With rev-vdW-DF2, we obtain for the elementary step Al(C$_2$H$_5$)$_3$* + ScBr$_3$* → Al(C$_2$H$_5$)$_3$Br* + ScBr$_2$* on Al/Sc-terminated Al$_3$Sc(111) (remark: the saddle is only one stage's, and another may be higher; DFT didn't follow the whole path) a transition-state Sc–Br bond length for the bond being broken of 3.92 angstrom, an Al–Br distance in the transition state, forming bond of 2.39 angstrom, a rigid-slab imaginary frequency at the first-order saddle point, given as a positive number of 38 cm⁻¹, a net Bader charge on the adsorbate in the activated complex of -0.71 e and a zero-point energy contribution to the forward activation barrier of -0.02 eV.